First-principles data

formula	space group	case	theory	remark	result
gaseous Rh(allyl)(CO)	-	name: (allyl)(carbonyl)rhodium	ωB97X-D3(BJ)	-	Hirshfeld charge q(Rh) 0.23 e; q_Hirshfeld(allyl) -0.11 e; net Hirshfeld charge on coordinated CO -0.12 e
CH₃CO(ads) → CH₃C(ads) + O(ads) on the Mo(110) surface	-	-	harmonic transition-state theory on rev-vdW-DF2	this method missed its lab check on barriers	log10(k_f/s⁻¹) at 200 °C 10.8; log10(k_f/s⁻¹) at 300 °C 11.2; log10(k_f/s⁻¹) at 400 °C 11.5; log10 of the reverse rate constant in s⁻¹ at 300 °C, per site at unit coverages -4.0
pair of neutral B and Na atoms in vacuum	-	ΔE = E_pair − ΣE_atom, lowest electronic state identified	scalar-relativistic ωB97M-V	not checked against measurements	interaction energy at a separation of 0.6 Å 101.6 eV; interaction energy at a separation of 0.7 Å 60.14 eV; interaction energy at a separation of 0.8 Å 37.42 eV; interaction energy at a separation of 0.9 Å 24.56 eV; interaction energy at a separation of 1 Å 16.93 eV; interaction energy at a separation of 1.1 Å 12.11 eV
gas-phase reaction BH(NMe2)2 → B(NMe2)2 + H	-	-	a collision-limit estimate on PBE0-D3(BJ)	not checked against measurements	upper bound on log10(k∞/s⁻¹) at 200 °C -29.7; upper bound on log10(k∞/s⁻¹) at 300 °C -21.5; upper bound on log10(k∞/s⁻¹) at 400 °C -15.8
amorphous InGaZnO4	-	O atom (neighbours Ga at 1.91 Å (which has 5 O), In at 2.11 Å (5 O), In at 2.15 Å (6 O); 2.41 Å from the defect) at an O vacancy (charge 0; the missing O was bonded to 1 In and 3 Ga; nearest metals Ga at 1.8 Å, Ga at 2.3 Å, Ga at 2.3 Å, In at 2.4 Å and Ga at 3.6 Å)	HSE06 ΔSCF on r2SCAN geometries	not checked against measurements; a learned potential made the glass; it may ionize in a larger cell	O 1s XPS binding energy shift vs. the mean over O atoms in the defect-free film -0.56 eV
hafnium palladium silicide HfPdSi	Pnma	at the r2SCAN equilibrium geometry, lattice constants ordered b < a < c	HSE06 + Boltzmann transport with a constant mean free path	not checked against measurements; its Fermi surface is small, so slight doping could change this greatly	transverse ordinary magnetoresistance Δρ/ρ_0 (three-axis mean, B × mean free path = 100 T·nm) 6.8 %; transverse ordinary magnetoresistance Δρ/ρ_0 (three-axis mean, B × mean free path = 1000 T·nm) 210 %; orbital magnetoresistance with field parallel to current (average of three axes, B times mean free path = 100 T nm) 1.2 %; orbital magnetoresistance with field parallel to current (average of three axes, B times mean free path = 1000 T nm) 15 %
the reaction SiCl3CH3* → CH3* + SiCl3* on Si-terminated C54-TiSi2(111)	-	-	harmonic transition-state theory on RPBE//rev-vdW-DF2	the reactant is unbound in this method, so this means little	log10(k_f/s⁻¹) at 200 °C -11.6; log10(k_f/s⁻¹) at 300 °C -7.3; log10(k_f/s⁻¹) at 400 °C -4.2
single-layer NbOCl₂ with the NbOI₂-type structure	-	under +4% biaxial strain, relaxed from a polar initial structure	PBEsol	not checked against measurements	energy of the valence band top measured from the vacuum level above -5.799 eV; vacuum-aligned CBM (top-side vacuum reference) -4.781 eV
CoI* on Al/Co-terminated CoAl(110)	-	-	RPBE//rev-vdW-DF2	the same calculation in rev-vdW-DF2 missed its lab check; the program warned about an electronic state	formation energy (reference species: Co(s), HI(g), H₂(g)) -0.65 eV
α-quartz SiO₂(0001) with a geminal silanol density of 9.7 nm⁻²	-	etch step (*O)SiF3 + NH3(g) → *OH + SiF3(NH2)(g) (NH3 breaking the last Si-O back bond; once the site has reacted with 1 HF), cell area 1.44 nm²	RPBE//r2SCAN+rVV10	r2SCAN+rVV10 missed its lab check on barriers; a better way to the gas may need less; a higher saddle may lie on the way	maximum energy increase from any state to any later state along the reaction path, counting desorption 1.41 eV
amorphous Al2O3 with 7.2 OH per nm²	-	reaction O-H* + SiMe2(tBu)(NMe2) → O-SiMe2(tBu)* + HNMe2 (SiMe2(tBu)(NMe2) = (tert-butyl)(dimethylamino)dimethylsilane), 1.11 nm² cell, gas at 10 Pa	transition-state theory on HSE06-D3(BJ)//r2SCAN+rVV10	r2SCAN+rVV10 missed its lab check on sticking probabilities; one patch of a glass that a learned potential made; the saddle may be that of another motion; the slab has a lower form	log10 of the net rate per site in s⁻¹ at 150 °C, ignoring competing reactions -7.8; log10 of the net rate per site in s⁻¹ at 250 °C, ignoring competing reactions -7.1; log10 of the net rate per site in s⁻¹ at 350 °C, ignoring competing reactions -6.6; log10 of the net rate per site in s⁻¹ at 450 °C, ignoring competing reactions -6.2
hydrogen interstitial (H_i) in a-In-Ga-Zn-O with In:Ga:Zn = 2:3:1	-	174-atom model no. 8, E_F = E_CBM, chemical potential from ½H₂	HSE06	a learned potential made the glass; the activation energy is too high, to judge by measurements	E_f + E_m (lowest formation energy, long-range migration barrier), q = +1 0.43 eV